Simulation summary

Formula, System, Method, Remark, "ΔΔE_TS (covered − clean, each vs. gas phase) [eV]"
the reaction HCOOH* → HCO* + OH* on Ru(0001) precovered with 2.5 acac per nm², "1.59 nm² cell, acac: acetylacetonate", optB88-vdW//rev-vdW-DF2, the same calculation in rev-vdW-DF2 missed its lab check on clean surfaces' barriers; the clean surface's cell may differ in width, -0.07
reaction NiCp(NO)* → Ni(NO)* + (Cp)* on Si-terminated NiSi2(111) precovered with 7.8 Cl per nm², slab cell with a surface area of 1.15 nm², rev-vdW-DF2, "this method missed its lab check on clean surfaces' barriers; the surface itself rearranges; the layer rearranges into a higher form than its reference, and a lower one may exist; the clean surface was searched harder than the layer; only an estimate, as no saddle converged; it binds differently on the clean surface", 2.05
reaction AlH(CH3)2* → AlH(CH3)* + CH3* on Al/Ni-terminated NiAl(110) precovered with 3.0 Me-amd per nm², "1.64 nm² cell, Me-amd: N,N'-dimethylacetamidinate", RPBE//rev-vdW-DF2, "the barrier may be too high, as the path starts above the reactants' lowest state; the layer rearranges into a higher form than its reference, and a lower one may exist; the clean surface's cell may differ in width", 2.41
reaction Cu(P(CH3)3)(acac)* → Cu(acac)* + P(CH3)3* on Al-terminated θ-CuAl2(001) precovered with 1.6 acac per nm², "1.83 nm² cell, acac: acetylacetonate", r2SCAN+rVV10//rev-vdW-DF2, the same calculation in rev-vdW-DF2 missed its lab check on clean surfaces' barriers; the saddle has no imaginary mode on a rigid slab; the surface itself rearranges; the clean surface's value is doubtful, -0.03
reaction Ir(EtCp)(cod)* → Ir(cod)* + (EtCp)* on Ir(111) precovered with 5.6 CO per nm², "1.61 nm² cell, cod: 1,5-cyclooctadiene", optB88-vdW//rev-vdW-DF2, "the same calculation in rev-vdW-DF2 missed its lab check on clean surfaces' barriers; the barrier may be too high, as the path starts above the reactants' lowest state; DFT didn't follow the whole path; the clean surface's value is doubtful", 0.27
the reaction Mo(N(CH3)2)4* → Mo(CH3NCH2)(N(CH3)2)3* + H* on Si-terminated tetragonal MoSi2(112) precovered with 4.8 H per nm², 1.65 nm² cell, optB88-vdW//rev-vdW-DF2, the same calculation in rev-vdW-DF2 missed its lab check on clean surfaces' barriers; the surface itself rearranges; the clean surface was searched harder than the layer; the clean surface's value is doubtful, -0.19
H abstraction from (CH3)3CNH2* to give CH3C(CH2)(CH3)NH2* and H* on Mo(110) bearing 1.7 PhEt per nm², "1.75 nm² cell, PhEt: ethylbenzene", RPBE//rev-vdW-DF2, "the layer rearranges into a higher form than its reference, and a lower one may exist; the search may have missed a lower arrangement of the layer; the clean surface's cell may differ in width", 0.94
reaction SiH3N(CH3)2* → SiH2N(CH3)2* + H* on Si-terminated tetragonal WSi2(112) precovered with 4.8 CH3 per nm², slab cell with a surface area of 1.24 nm², r2SCAN+rVV10//rev-vdW-DF2, the same calculation in rev-vdW-DF2 missed its lab check on clean surfaces' barriers; the surface itself rearranges; it binds differently on the clean surface, 2.04
HCHO* → CH2* + O* on Cp-precovered Rh(111) (1.9 Cp/nm²), slab cell with a surface area of 1.57 nm², rev-vdW-DF2, this method missed its lab check on clean surfaces' barriers; the clean surface's cell may differ in width, 0.00
the reaction Al(CH3CH(CH2)CH3)3* → Al(CH3CH(CH2)CH3)2* + CH3CH(CH2)CH3* on Al-terminated RuAl(100) precovered with 1.9 tmm per nm², "1.61 nm² cell, tmm: trimethylenemethane", r2SCAN+rVV10//rev-vdW-DF2, the same calculation in rev-vdW-DF2 missed its lab check on clean surfaces' barriers; the clean surface was searched harder than the layer; it binds differently on the clean surface, 0.80
the reaction Pt(CH3)3(Cp)* → Pt(CH3)2(Cp)* + CH3* on Si-terminated PtSi(011) (axes b < a < c) precovered with 17.7 Pt per nm², 1.58 nm² cell, optB88-vdW//rev-vdW-DF2, "the same calculation in rev-vdW-DF2 missed its lab check on clean surfaces' barriers; the barrier may be far too high, as the path may not begin at the reactant's lowest pose; it binds differently on the clean surface", -0.50
the reaction Ti(CH3)Cl3* → Ti(CH2)Cl3* + H* on Si-terminated C54-TiSi2(111) precovered with 8.8 Si per nm², 1.36 nm² cell, r2SCAN+rVV10//rev-vdW-DF2, "the same calculation in rev-vdW-DF2 missed its lab check on clean surfaces' barriers; the clean surface was searched harder than the layer; only an estimate, as no saddle converged", 0.63